First-principles data

HSE06 predicts that the (101) surface of La5In3 (I4/mcm) (11.0 Å film) (remark: doubtful: it includes the strain energy of another functional's geometry) has a surface formation energy of 0.84 J/m2.
PBEsol gives the BaNCOI(001) surface (Pnma, #62) (11.8 Å film) a surface formation energy of 0.31 J/m2.